Simulation summary

an O vacancy in amorphous In-Ga oxide (In:Ga = 3:1), 180-atom sample no. 3 by HISS + transition-state theory with r²SCAN prefactors (remark: a learned potential made the glass; not checked against measurements) → activation energy of the defect's diffusivity (charge +2, 100 to 400 °C) 1.40 eV, log10 of the diffusivity's Arrhenius prefactor in cm²/s (charge +2, 100 to 400 °C) -0.7
oxygen vacancy in amorphous In–Ga–Zn–O (In:Ga:Zn = 10:1:1), model 7 (177 atoms/cell) by r²SCAN + transition-state theory (remark: a learned potential made the glass; not checked against measurements; the highest saddle's energy is only estimated; corrected for the glass's own relaxation) → activation energy of the defect's diffusivity (charge +2, 100 to 400 °C) 1.15 eV, log10 of the diffusivity's Arrhenius prefactor in cm²/s (charge +2, 100 to 400 °C) -2.3